Simulation summary

At the r²SCAN+rVV10 level, melt-quenched amorphous BiTaPbOx (Bi:Ta:Pb = 48:35:17) (remark: a learned potential made the glass) shows a mass per unit volume of 8.363 g/cm^3, a Young's modulus E of 51.193 GPa, an average coordination number of the cations of 5.521, an avg. bond length of 2.226 angstrom and a per-atom formation energy of -2.095 eV per atom.
At the a learned potential level, melt-quenched amorphous Si-Sr-Mg-O-N (cation ratio Si:Sr:Mg = 77:14:9, N/(N+O) = 0.14) shows a density (d) of 2.779 g/cm^3, an atomic number density of 71.555 atoms/nm³ and an average coordination number of the cations of 4.458.
According to r²SCAN+rVV10, melt-quenched amorphous germanium zirconium hafnium oxide (Ge0.4Zr0.4Hf0.2O2) (remark: a learned potential made the glass) has a mass per unit volume of 5.738 g/cm^3, a Young's modulus E of 113.678 GPa, an average coordination number of the cations of 5.574, an avg. bond length of 2.019 angstrom and a per-atom formation energy of -2.896 eV per atom.
At the a learned potential level, melt-quenched amorphous Ge–Si–Te–Se (18 at.% Ge, 16 at.% Si, 46.9 at.% Te and 19.1 at.% Se) shows a density (d) of 4.467 g/cm^3, an atomic number density of 29.087 atoms/nm³ and a mean coordination number ⟨r⟩ of 2.703.
According to r²SCAN+rVV10, melt-quenched amorphous CaAlSiGeOx (Ca:Al:Si:Ge = 31:28:22:19) (remark: a learned potential made the glass) has a mass per unit volume of 3.127 g/cm^3, a Young's modulus E of 74.160 GPa, an average coordination number of the cations of 4.738, an avg. bond length of 1.992 angstrom and a per-atom formation energy of -2.914 eV per atom.
According to r²SCAN+rVV10, melt-quenched amorphous Ga–Sb–Te–Se (17 at.% Ga, 15 at.% Sb, 62 at.% Te and 6 at.% Se) (remark: a learned potential made the glass) has a volumetric mass density of 5.59 g/cm^3.
According to a learned potential, melt-quenched amorphous silicon scandium oxide (Sc/(Si+Sc) = 0.12) has a density (d) of 2.301 g/cm^3, an atomic number density of 66.647 atoms/nm³ and an average coordination number of the cations of 4.125.
At the a learned potential level, melt-quenched amorphous silicon tantalum oxide (Ta/(Si+Ta) = 0.11) shows a density (d) of 2.734 g/cm^3, an atomic number density of 64.704 atoms/nm³ and an average coordination number of the cations of 4.114.
At the r²SCAN+rVV10 level, melt-quenched amorphous AlHfSiOx (Al:Hf:Si = 46:32:22) (remark: a learned potential made the glass) shows a volumetric mass density of 5.20 g/cm^3.
At the a learned potential level, amorphous Si93Mg7 oxynitride with 24% N shows a density (d) of 2.521 g/cm^3, an atomic number density of 75.770 atoms/nm³ and an average coordination number of the cations of 4.041.
At the r²SCAN+rVV10 level, melt-quenched amorphous TeO2-WO3-La2O3 (20 mol% WO3 and 10 mol% La2O3, balance TeO2) (remark: a learned potential made the glass) shows a volumetric mass density of 5.93 g/cm^3.
At the r²SCAN+rVV10 level, melt-quenched amorphous SiBaPOx (Si:Ba:P = 71:19:10) (remark: a learned potential made the glass) shows a volumetric mass density of 3.12 g/cm^3.
According to r²SCAN+rVV10, melt-quenched amorphous As–Te–Se (6 at.% As, 7 at.% Te and 87 at.% Se) (remark: a learned potential made the glass) has a volumetric mass density of 4.32 g/cm^3.
At the r²SCAN+rVV10 level, melt-quenched amorphous aluminum boron oxide (Al0.51B0.49O1.5) (remark: a learned potential made the glass) shows a volumetric mass density of 2.52 g/cm^3.
According to r²SCAN+rVV10, melt-quenched amorphous Ge–Te–Se (31 at.% Ge, 16 at.% Te and 53 at.% Se) (remark: a learned potential made the glass) has a mass per unit volume of 4.510 g/cm^3, a Young's modulus E of 18.768 GPa, a mean coordination of 2.633, an avg. bond length of 2.444 angstrom and a per-atom formation energy of -0.141 eV per atom.
At the DFT (r2SCAN) level, a-La–Ti–Ca–W (44 at.% La, 26 at.% Ti, 24 at.% Ca and 6 at.% W) (remark: a learned potential made the glass; the alloy has partly unmixed) shows a volumetric mass density of 4.87 g/cm^3.
At the r²SCAN+rVV10 level, amorphous Al44Ta39Hf17 oxide (remark: a learned potential made the glass) shows a volumetric mass density of 6.61 g/cm^3.
At the r²SCAN+rVV10 level, melt-quenched amorphous BSiZrOx (B:Si:Zr = 61:28:11) (remark: a learned potential made the glass) shows a mass per unit volume of 2.383 g/cm^3, a Young's modulus E of 39.422 GPa, an average coordination number of the cations of 3.594, an avg. bond length of 1.566 angstrom and a per-atom formation energy of -2.774 eV per atom.
At the DFT (r2SCAN) level, a-Ni–Fe–Cu (60 at.% Ni, 34 at.% Fe and 6 at.% Cu) (remark: a learned potential made the glass; some cells are partly ordered) shows a volumetric mass density of 8.52 g/cm^3.
At the r²SCAN+rVV10 level, amorphous Si67Ca19Al14 oxide (remark: a learned potential made the glass) shows a mass per unit volume of 2.520 g/cm^3, a Young's modulus E of 67.900 GPa, an average coordination number of the cations of 4.318, an avg. bond length of 1.836 angstrom and a per-atom formation energy of -3.079 eV per atom.
According to r²SCAN+rVV10, melt-quenched amorphous SbS (atomic ratio Sb:S = 50:50) (remark: a learned potential made the glass) has a mass per unit volume of 4.469 g/cm^3, a Young's modulus E of 21.626 GPa, a mean coordination of 2.573, an avg. bond length of 2.577 angstrom and a per-atom formation energy of -0.143 eV per atom.
According to r²SCAN+rVV10, amorphous As20Ge15Se45Te20 (remark: a learned potential made the glass) has a volumetric mass density of 4.62 g/cm^3.
At the r²SCAN+rVV10 level, amorphous Hf64Ti36 oxide (remark: a learned potential made the glass) shows a volumetric mass density of 7.60 g/cm^3.
According to r²SCAN+rVV10, melt-quenched amorphous lanthanum aluminum oxide (La0.61Al0.39O1.5) (remark: a learned potential made the glass) has a volumetric mass density of 5.30 g/cm^3.
According to r²SCAN+rVV10, melt-quenched amorphous hafnium zirconium lanthanum oxide (Zr/(Hf+Zr+La) = 0.1, La/(Hf+Zr+La) = 0.08) (remark: a learned potential made the glass) has a volumetric mass density of 8.91 g/cm^3.
At the r²SCAN+rVV10 level, amorphous Si57Mg43 oxynitride with 40% N (remark: a learned potential made the glass) shows a mass per unit volume of 2.815 g/cm^3, a Young's modulus E of 136.663 GPa, an average coordination number of the cations of 4.306, an avg. bond length of 1.870 angstrom and a per-atom formation energy of -2.204 eV per atom.
At the r²SCAN+rVV10 level, amorphous Si oxynitride with 32% N (remark: a learned potential made the glass) shows a volumetric mass density of 2.57 g/cm^3.
According to r²SCAN+rVV10, melt-quenched amorphous indium gallium silicon oxide (Ga/(In+Ga+Si) = 0.06, Si/(In+Ga+Si) = 0.06) (remark: a learned potential made the glass) has a volumetric mass density of 6.54 g/cm^3.
According to r²SCAN+rVV10, melt-quenched amorphous Ge–As–Te (23 at.% Ge, 37 at.% As and 40 at.% Te) (remark: a learned potential made the glass) has a mass per unit volume of 5.218 g/cm^3, a Young's modulus E of 25.980 GPa, a mean coordination of 2.837, an avg. bond length of 2.578 angstrom and a per-atom formation energy of 0.077 eV per atom.
At the DFT (r2SCAN) level, melt-quenched amorphous W–Zr–N (62 at.% W, 21 at.% Zr and 17 at.% N) (remark: a learned potential made the glass) shows a mass per unit volume of 14.059 g/cm^3 and a per-atom formation energy of -0.067 eV per atom.
At the r²SCAN+rVV10 level, melt-quenched amorphous In–Se–S (15 at.% In, 66 at.% Se and 19 at.% S) (remark: a learned potential made the glass) shows a volumetric mass density of 4.37 g/cm^3.
At the a learned potential level, melt-quenched amorphous SiSrTiOx (Si:Sr:Ti = 75:19:6) shows a density (d) of 2.716 g/cm^3, an atomic number density of 66.089 atoms/nm³ and an average coordination number of the cations of 4.550.